Simulation summary

amorphous 2:1:3 indium-gallium-zinc oxide, O atom (bonded to 1 In, 1 Ga and 2 Zn; 3.56 Å from the defect) at interstitial H (charge +1; as a hydroxyl; nearest metals Zn at 2.5 Å, In at 2.7 Å, In at 2.7 Å, In at 2.7 Å and Zn at 2.9 Å) by HSE06 on r2SCAN geometries (remark: such values missed their lab check; a learned potential made the glass; includes a lasting rearrangement of the glass) → ¹⁷O NMR quadrupolar coupling parameter C_Q -3.06 MHz
amorphous InGaZnO4, O atom (bonded to 1 In and 3 Zn; 3.93 Å from the defect) at interstitial H (charge +1; as a hydroxyl; nearest metals Ga at 2.5 Å, Zn at 2.5 Å, Zn at 2.7 Å, Ga at 2.8 Å and Ga at 3.0 Å) by HSE06 on r2SCAN geometries (remark: such values missed their lab check; a learned potential made the glass; includes a lasting rearrangement of the glass) → ¹⁷O NMR quadrupolar coupling parameter C_Q 3.35 MHz
amorphous In-Ga oxide (In:Ga = 3:1), O atom (bonded to 2 In and 1 Ga; 2.15 Å from the defect) at an O vacancy holding two H (charge +2; as one H on metal and a hydroxyl; the missing O was bonded to 1 In and 2 Ga; nearest metals In at 1.8 Å, Ga at 1.8 Å, Ga at 2.7 Å, Ga at 2.9 Å and Ga at 3.5 Å) by HSE06 on r2SCAN geometries (remark: such values missed their lab check; a learned potential made the glass) → ¹⁷O NMR quadrupolar coupling parameter C_Q 4.68 MHz
amorphous 2:1:1 indium-gallium-zinc oxide, O atom (bonded to 2 In and 1 Zn at 1.98 to 2.09 Å), defect-free, quenched sample 2 by LAK on r2SCAN geometries (remark: such values missed their lab check; a learned potential made the glass) → ¹⁷O NMR quadrupolar coupling parameter C_Q 3.56 MHz
amorphous 2:2:1 indium-gallium-zinc oxide, O atom (bonded to 1 In and 2 Ga at 1.83 to 2.11 Å), defect-free, quenched sample 7 by HSE06 on r2SCAN geometries (remark: such values missed their lab check; a learned potential made the glass) → ¹⁷O NMR quadrupolar coupling parameter C_Q 6.18 MHz
indium gallium oxide (amorphous, 1 In per 5 Ga), O atom (of a hydroxyl; neighbours Ga at 1.87 Å (which has 5 O), In at 2.19 Å (5 O); H at 0.978 Å; 0.98 Å from the defect) at interstitial H (charge +1; as a hydroxyl; nearest metals Ga at 2.4 Å, Ga at 2.5 Å, In at 2.7 Å, Ga at 2.8 Å and Ga at 3.0 Å) by r2SCAN (remark: such values missed their lab check; a learned potential made the glass) → ¹⁷O NMR quadrupolar coupling parameter C_Q 6.33 MHz, asymmetry parameter η of the electric field gradient tensor 0.75
amorphous In-Ga-Zn oxide (In:Ga:Zn = 2:1:2), O atom (bonded to 3 In and 1 Zn; 3.09 Å from the defect) at an O vacancy holding one H (charge +1; as H on metal; the missing O was bonded to 3 In and 1 Ga; nearest metals Ga at 1.9 Å, In at 2.2 Å, In at 2.4 Å, In at 2.5 Å and Ga at 3.4 Å) by HSE06 on r2SCAN geometries (remark: such values missed their lab check; a learned potential made the glass) → ¹⁷O NMR quadrupolar coupling parameter C_Q 3.50 MHz
amorphous 5:1:3 indium-gallium-zinc oxide, O atom (bonded to 3 In and 1 Zn; 3.58 Å from the defect) at an O vacancy holding two H (charge 0; as two H on metals; the missing O was bonded to 2 In and 1 Zn; nearest metals In at 2.1 Å, In at 2.1 Å, Zn at 2.2 Å, In at 3.2 Å and Zn at 3.2 Å) by r2SCAN (remark: such values missed their lab check; a learned potential made the glass) → ¹⁷O NMR quadrupolar coupling parameter C_Q -1.25 MHz, asymmetry parameter η of the electric field gradient tensor 0.32
amorphous 1:2:1 indium-gallium-zinc oxide, O atom (bonded to 2 In, 1 Ga and 1 Zn at 1.93 to 2.32 Å), defect-free, quenched sample 3 by r2SCAN with semicore states (remark: such values missed their lab check; a learned potential made the glass) → ¹⁷O NMR quadrupolar coupling parameter C_Q 3.08 MHz
amorphous In2O3, O atom (bonded to 4 In; 3.09 Å from the defect) at an O vacancy holding one H (charge -1; as H on metal; the missing O was bonded to 3 In; nearest metals In at 1.8 Å, In at 1.9 Å, In at 2.2 Å, In at 3.5 Å and In at 3.5 Å) by HSE06 on r2SCAN geometries (remark: such values missed their lab check; a learned potential made the glass; it may ionize in a larger cell; metals trap two of the electrons, and in HSE06 such forms are almost never as stable as charge +1) → ¹⁷O NMR quadrupolar coupling parameter C_Q -2.17 MHz
amorphous Ga2O3, O atom (bonded to 3 Ga; 3.71 Å from the defect) at interstitial H (charge -1; as a hydroxyl; nearest metals Ga at 2.5 Å, Ga at 2.5 Å, Ga at 2.6 Å, Ga at 2.7 Å and Ga at 2.7 Å) by LAK on r2SCAN geometries (remark: such values missed their lab check; a learned potential made the glass; metals trap two of the electrons, and in HSE06 such forms are almost never as stable as charge +1; includes a lasting rearrangement of the glass) → ¹⁷O NMR quadrupolar coupling parameter C_Q 5.79 MHz
amorphous 1:3:6 indium-gallium-zinc oxide, O atom (bonded to 2 Ga and 1 Zn; 3.34 Å from the defect) at interstitial H (charge -1; as a hydroxyl; nearest metals Zn at 2.4 Å, Zn at 2.5 Å, Ga at 2.8 Å, Ga at 2.9 Å and Zn at 2.9 Å) by LAK on r2SCAN geometries (remark: such values missed their lab check; a learned potential made the glass; it may ionize in a larger cell; metals trap two of the electrons, and in HSE06 such forms are almost never as stable as charge +1) → ¹⁷O NMR quadrupolar coupling parameter C_Q 4.44 MHz
amorphous 1:3:2 indium-gallium-zinc oxide, O atom (bonded to 3 Ga; 2.90 Å from the defect) at interstitial H (charge +1; as a hydroxyl; nearest metals Ga at 2.3 Å, Zn at 2.4 Å, Ga at 3.3 Å, Zn at 3.3 Å and Zn at 3.4 Å) by HSE06 on r2SCAN geometries (remark: such values missed their lab check; a learned potential made the glass) → ¹⁷O NMR quadrupolar coupling parameter C_Q 5.64 MHz
amorphous In-Ga-Zn oxide (In:Ga:Zn = 1:1:4), O atom (bonded to 1 In and 3 Zn; 3.66 Å from the defect) at an O vacancy holding one H (charge +1; as H on metal; the missing O was bonded to 1 Ga and 2 Zn; nearest metals Zn at 1.9 Å, Ga at 1.9 Å, Zn at 2.3 Å, Zn at 3.5 Å and In at 3.6 Å) by HSE06 on r2SCAN geometries (remark: such values missed their lab check; a learned potential made the glass; the sign means little, as η is near 1) → ¹⁷O NMR quadrupolar coupling parameter C_Q -2.57 MHz
indium zinc oxide (amorphous, 1 In per 5 Zn), O atom (of a hydroxyl; neighbours Zn at 2.02 Å (which has 4 O), Zn at 2.04 Å (4 O), Zn at 2.20 Å (5 O); H at 0.972 Å; 0.97 Å from the defect) at interstitial H (charge +1; as a hydroxyl; nearest metals Zn at 2.4 Å, Zn at 2.4 Å, Zn at 2.6 Å, Zn at 2.7 Å and Zn at 2.7 Å) by LAK on r2SCAN geometries (remark: such values missed their lab check; a learned potential made the glass) → ¹⁷O NMR quadrupolar coupling parameter C_Q -6.70 MHz, asymmetry parameter η of the electric field gradient tensor 0.44
amorphous 5:1:6 indium-gallium-zinc oxide, O atom (bonded to 1 In and 3 Zn; 3.04 Å from the defect) at an O vacancy (charge 0; the missing O was bonded to 1 In and 3 Zn; nearest metals In at 1.5 Å, Zn at 1.8 Å, Zn at 1.9 Å, Zn at 2.6 Å and Zn at 3.0 Å) by r2SCAN (remark: such values missed their lab check; a learned potential made the glass) → ¹⁷O NMR quadrupolar coupling parameter C_Q -3.55 MHz, asymmetry parameter η of the electric field gradient tensor 0.34
amorphous 10:1:1 indium-gallium-zinc oxide, O atom (bonded to 4 In at 2.08 to 2.26 Å), defect-free, quenched sample 2 by LAK on r2SCAN geometries (remark: such values missed their lab check; a learned potential made the glass) → ¹⁷O NMR quadrupolar coupling parameter C_Q -2.80 MHz
amorphous In-Ga oxide (In:Ga = 2:1), O atom (bonded to 3 In; 2.70 Å from the defect) at interstitial H (charge -1; as H on metal; nearest metals In at 1.9 Å, In at 1.9 Å, In at 2.8 Å, In at 3.0 Å and In at 3.3 Å) by HSE06 on r2SCAN geometries (remark: such values missed their lab check; a learned potential made the glass; usually not the lowest form at this charge; includes a lasting rearrangement of the glass) → ¹⁷O NMR quadrupolar coupling parameter C_Q 5.98 MHz
amorphous 3:1:2 indium-gallium-zinc oxide, O atom (bonded to 3 In at 2.10 to 2.22 Å), defect-free, quenched sample 5 by r2SCAN with semicore states (remark: such values missed their lab check; a learned potential made the glass) → ¹⁷O NMR quadrupolar coupling parameter C_Q 5.64 MHz
amorphous In-Zn oxide (In:Zn = 1:1), O atom (bonded to 3 In and 1 Zn at 2.13 to 2.24 Å), defect-free, quenched sample 3 by LAK on r2SCAN geometries (remark: such values missed their lab check; a learned potential made the glass) → ¹⁷O NMR quadrupolar coupling parameter C_Q -1.89 MHz